compound & system & method & remark & result \\
\hline
H-terminated Si(100)-(2×1) (one H per dimer atom) & O atom (in C5H9O2; bonded to C, and to Si of the surface; accepting an H bond from O) of reacted acetylacetone (enol) (turned into C5H9O2 (with H from the slab, on Si)), coverage 0.85 per nm² & r2SCAN+rVV10 & other products may be lower & d(O–C) 1.46 Å; O–Si bond length to the surface 1.66 Å; H···A hydrogen-bond length (accepted from O) 1.82 Å; z − z(top heavy atom of the adsorbate-free surface) 1.6 Å \\
bare RuAl(110) & O atom (bonded to C, and to Al of the surface) of intact adsorbed COS, coverage 1.00 per nm² & r2SCAN+rVV10 & at best metastable, as a reacted form is lower & d(O–C) 1.31 Å; O–Al bond length to the surface 1.92 Å; z − z(top heavy atom of the adsorbate-free surface) 1.9 Å \\
silanol-terminated SiO$_{2}$ (α-cristobalite, (101) face) with 4.9 single ≡Si–OH sites per nm² & O atom (in C3H11HfO6Ti; bonded to C and Ti; one of 2 alike) of the adsorbed product of the step Hf-O-H* + Ti(OMe)4 → Hf-O-Ti(OMe)3* + MeOH (earlier: HfCl4 binds at O-H and loses Cl as HCl, then H2O replaces the grafted group's Cl with OH, releasing HCl (three times)), coverage 0.61 per nm² & r2SCAN+rVV10 & the product may have lower forms & d(O–C) 1.40 Å; d(O–Ti) 1.79 Å; z − z(top heavy atom of the adsorbate-free surface) 3.9 Å \\
bare Mo(110) surface & O atom (bonded to C and Si, and to Mo of the surface) of intact adsorbed SiMe3(OEt), coverage 0.89 per nm² & r2SCAN+rVV10 & - & d(O–C) 1.45 Å; d(O–Si) 1.71 Å; O–Mo bond length to the surface 2.36 Å; z − z(top heavy atom of the adsorbate-free surface) 2.5 Å \\
aminated monoclinic HfO$_{2}$(001) slab with 3.8 NH$_{2}$ and 3.8 OH per nm², both in bridge sites & O atom (bonded to C, and to 2 Hf of the surface) of intact adsorbed acetic acid, coverage 0.95 per nm² & r2SCAN+rVV10 & the surface is metastable, as it has a lower form; at best metastable, as a reacted form is lower; a bond of the surface opens & d(O–C) 1.38 Å; shortest O(adsorbate)–Hf(surface) bond length 2.13 Å; d$_{max}$(O–Hf) to the surface 2.14 Å; z − z(top heavy atom of the adsorbate-free surface) -0.2 Å \\
bare Ru(0001) surface & O atom (in C8H10ORu; bonded to C, and to Ru of the surface) of reacted RuCpEt(CO)2 (split into C8H10ORu (on Ru) and CO (on Ru)), coverage 0.99 per nm² & r2SCAN+rVV10 & other products may be lower & d(O–C) 1.22 Å; O–Ru bond length to the surface 2.32 Å; z − z(top heavy atom of the adsorbate-free surface) 2.2 Å \\
β-Si3N4(0001) with 6.0 NH2 and 6.0 NH per nm² & O atom (in C6O6W; bonded to C; 5.8 Å above the adsorbate-free surface's top heavy atom) of reacted W(CO)6 (turned into C6H2NO6W (with NH2 from the slab, on Si)), coverage 0.67 per nm² & r2SCAN+rVV10 & other products may be lower & d(O–C) 1.15 Å \\
bare monoclinic ZrO2(-111) & O atom (bonded to C; one of 3 alike) of intact adsorbed Mo(CO)6, coverage 0.75 per nm² & r2SCAN+rVV10 & - & d(O–C) 1.14 Å; z − z(top heavy atom of the adsorbate-free surface) 2.8 Å \\
4H-silicon carbide & O–O complex (O$_\text{i}$–O$_\text{i}$), 4H polytype, charge 0, Cs symmetry & RPBE at r2SCAN's lattice & - & shortest O–C bond length at the defect 1.399 Å; 2nd shortest O–C bond length at the defect 1.426 Å \\
bare α-Al2O3(0001) & O atom (in CHO2; bonded to C, and to Al of the surface) of reacted HCOOH (split into CHO2 (on Al) and H (on O)), coverage 0.73 per nm² & r2SCAN+rVV10 & other products may be lower & d(O–C) 1.29 Å; O–Al bond length to the surface 1.80 Å; z − z(top heavy atom of the adsorbate-free surface) 2.2 Å \\
bare Ir(111) & O atom (bonded to C and Al, and to Ir of the surface) of intact adsorbed AlMe2(OiPr), coverage 0.98 per nm² & r2SCAN+rVV10 & partly dissociated, with a bond stretched by over 18% & d(O–C) 1.44 Å; d(O–Al) 1.80 Å; O–Ir bond length to the surface 2.15 Å; z − z(top heavy atom of the adsorbate-free surface) 2.2 Å \\
amorphous InGaZnO$_{4}$ with 6.9 OH groups/nm² & O atom (in C6H15O3Si; bonded to C and Si) of the adsorbed product of the step O-H* + Si(OEt)4 → O-Si(OEt)3* + EtOH, coverage 0.86 per nm² & r2SCAN+rVV10 & one small patch, and a learned potential made the glass; the surface is metastable, as it has a lower form; the product may have lower forms & d(O–C) 1.44 Å; d(O–Si) 1.62 Å; z − z(top heavy atom of the adsorbate-free surface) 1.8 Å \\
O-terminated TiN(111) (1 ML of O on the sites of the next N layer, with H on one third of the O atoms) & O atom (bonded to C and Hf; accepting an H bond from O; one of 4 alike) of intact adsorbed Hf(OMe)4, coverage 1.08 per nm² & r2SCAN+rVV10 & an idealized termination & d(O–C) 1.41 Å; d(O–Hf) 2.01 Å; H···A hydrogen-bond length (accepted from O) 1.44 Å; z − z(top heavy atom of the adsorbate-free surface) 2.2 Å \\
bare W(110) & O atom (in C6H15O3Si; bonded to C and Si, and to W of the surface; one of 2 alike) of reacted Si(OEt)4 (split into C6H15O3Si (on W) and C2H5O (on W)), coverage 0.88 per nm² & r2SCAN+rVV10 & other products may be lower & d(O–C) 1.44 Å; d(O–Si) 1.74 Å; O–W bond length to the surface 2.22 Å; z − z(top heavy atom of the adsorbate-free surface) 2.3 Å \\